| formula | space group | system | functional | computed electronic band gap [eV] |
|---|---|---|---|---|
| tetragonal Au5ScSi | P4/mmm, tetragonal | - | r2SCAN+SOC | 0.00 |
| ScCuCo2C | P4/mmm | - | PBEsol+DMFT | 0.00 |
| monoclinic AlLaS2 | Pm, monoclinic | - | DD-r2SCANH | 0.76 |
| ZnCd4S2Se3 | R3m | +2% biaxial strain in the (0001) plane | HSE06 hybrid DFT | 1.55 |